Simulation summary

crystal  symmetry  system  functional  remark  result
amorphous In-Ga oxide (In:Ga = 1:2)  -  H on metal at interstitial H (charge -1)  LAK on r2SCAN geometries  such values missed their lab check, which had only other elements; a learned potential made the glass; some sites include a lasting rearrangement of the glass; most sites probably have a lower form  size of the quadrupole coupling C_Q of ²H (mean over the 6 sites where it's bonded to 2 In) 0.063 MHz; size of the quadrupole coupling C_Q of ²H (mean over the 3 sites where it's bonded to 2 In and 1 Ga) 0.044 MHz; size of the quadrupole coupling C_Q of ²H (mean over the 10 sites where it's bonded to 1 In and 1 Ga) 0.062 MHz
zinc-blende BP  -  substitutional Ag on the B site  DD-RSH-CAM  -  distance from the Ag atom to its nearest neighbour, P (charge -1) 2.24 Å; displacement of the Ag atom from the lattice site (charge -1) 0.11 Å
the reaction Ru(cymene)(chd)* + O* → Ru(cyclo[C(CH(CH3)2)CHCHC(CH2)CHCH])(chd)* + OH* on Ru(0001) precovered with 5.0 O per nm²  -  1.59 nm² cell, chd: 1,3-cyclohexadiene, cymene: p-cymene  r2SCAN+rVV10//rev-vdW-DF2  the same calculation in rev-vdW-DF2 missed its lab check on clean surfaces' barriers; the clean surface's cell may differ in width  energy of the transition state less that on the clean surface, both relative to the gas 0.94 eV
α-cristobalite SiO2(101) with 4.9 NH2 per nm²  -  C atom (in C6H18N3Sn; bonded to 3 H and N; one of 6 alike) of the adsorbed product of the step N-H* + Sn(NMe2)4 → N-Sn(NMe2)3* + HNMe2, coverage 0.61 per nm²  PBEsol ΔSCF on r2SCAN+rVV10 geometries  its lab check passed, but had no case like this; one of several forms of this termination; the surface is metastable, as it has a lower form; the product may have lower forms  core-level C 1s binding energy (from the vacuum level of the adsorbate-free surface, calibrated to one measured line) 290.12 eV
α-PbO2-type TiO2 with 4 V for Ti and 1 Ti vacancy in 16 formula units  -  lowest arrangement found, stress-free  r2SCAN+rVV10  this method missed its lab check; these methods wrongly put other TiO2 phases below rutile; the α-PbO2-type cell's phonons weren't tested  energy relative to the rutile phase -21.6 meV per formula unit
TiAl3  I4/mmm  Br trapped at a vacancy of Ti  RPBE on rescaled r2SCAN geometries  not checked against measurements  log10 of the vacancies per host atom needed to trap half of the Br (100 °C) -45.0; log10 of the vacancies per host atom needed to trap half of the Br (400 °C) -25.0; log10 of the vacancies per host atom needed to trap half of the Br (800 °C) -15.7
h-BN  P63/mmc  Al on B's site next to B on N's site, at the measured lattice, charge +1, spin 1/2, about Cs symmetry, nucleus: N with 3 B at 1.45 Å, 3.13 Å from the atom with the most spin  r2SCAN on HSE06 geometries  in a test radical the isotropic part was over 25% off the all-electron value  isotropic ¹⁴N hyperfine coupling a 2.99 MHz; axial ¹⁴N hyperfine coupling b (A∥ = a + 2b) 0.93 MHz
polar o-phase (Pca21) Hf0.5Zr0.5O2 (111) layer between two grounded Ir (111) contacts  -  6 cation planes thick, ordered alloy, fcc Ir strained to fit the film, abrupt single-domain model, polarization counted from cubic fluorite, with 1 O removed for each outermost cation at its top interface, polarized away from the top interface  PBEsol on r2SCAN+rVV10 geometries  not checked against measurements  out-of-plane electric field in the film (negative if it opposes the polarization) 3.4 MV/cm
HfB2  P6/mmm  single additional Be atom, having taken the site of one B, which it pushed off  r2SCAN meta-GGA  -  magnetic moment of Be 0 μB; relaxation volume 16.3 Å³; shortest Be-B distance 1.92 Å
CaF2  Fm-3m  Nb on Ca's site  r2SCAN meta-GGA  the spin is unsure  local moment on the Nb atom (charge +1, in its PAW sphere) 1.61 μB; local moment on the Nb atom (charge 0, in its PAW sphere) 0.79 μB
Ga at the coincidence interface of Cu(111) with Ta-terminated trigonal Ta2N(0001)  -  one solute atom per 0.72 nm², matched at 13:9 surface cells, rotated by 13.9°, Ta2N strained by -1.2% and -1.2%  r2SCAN meta-GGA  this method missed its lab check; an idealized interface, with no sites tried inside the Ta2N; the conductor would break within itself first  Rice-Wang change in the work of separation per solute atom (negative if embrittling) (solute on the Cu fracture surface) -0.30 eV; change in the work of separation per area (solute on the Cu fracture surface) -0.07 J/m²
gallium zinc oxide (amorphous, 1 Ga per 1 Zn)  -  O atom (bonded to 2 Ga and 1 Zn; 1.96 Å from the defect) at an O vacancy (charge +2; the missing O was bonded to 2 Ga and 1 Zn; nearest metals Ga at 2.0 Å, Ga at 2.1 Å, Zn at 2.5 Å, Ga at 3.3 Å and Ga at 3.4 Å)  HSE06 on r2SCAN geometries  such values missed their lab check; a learned potential made the glass  quadrupole coupling C_Q of ¹⁷O 6.71 MHz